Calculated properties

Crystal, Symmetry, Case, Theory, Remark, "Binding energy E_b between the vacancy and the He interstitial (zero-point vibrations omitted, positive if binding is favourable) [eV]", Interstitial He–vacancy binding energy including zero-point energy (positive = attractive) [eV]
Ti2AlC, P6_3/mmc, "one He atom captured by the Ti monovacancy, He adjacent to 3 Ti, after one Al hops from its regular site into the Ti vacancy", r2SCAN, "not checked against measurements; the lone vacancy reconstructs, with one Al atom moved from its own site to a site of Ti", 1.85, 1.87